First-principles data

Within r2SCAN+rVV10, In2ZrSe3 (#11) is found to have a calculated HOMO-LUMO energy gap ΔE_HL of 0.000 eV.
A neutral Pd-on-Hf antisite in Hf2Pt9Pd (P4/mmm) (24-atom cell, from the pure elements) was studied in PBEsol (remark: doubtful), where its defect formation enthalpy ΔH_f equals 4.40 eV.
Within HSE06, Ta at the Sc position in ScAlGe (#129) (1 in 8) is found to have an energy of substitution of 1.16 eV.
Ca substituting for La in La2Pt4Ga3Al (P-4m2) (1 in 8) was studied in r2SCAN, where its electronic density of states near the Fermi level (within about 0.4 eV) equals 0.606 states/eV per atom.
A 2D sheet of scandium tantalate (ScTaO4) (#10) (1 layer) was studied in TASK, where its calculated E_g equals 4.77 eV.
The (10-11) surface of Hf2CN4 (#164) (11.3 Å film) was studied in rMS-RPBEl, where its CBM depth below vacuum equals 2.53 eV.
V3CrMn (#63) was studied in r2SCAN+rVV10, where its formation energy equals -0.09 eV atom⁻¹.
AcLaTl2Te2Se2 (#10) was studied in DD-PBE0, where its calculated E_g equals 1.99 eV.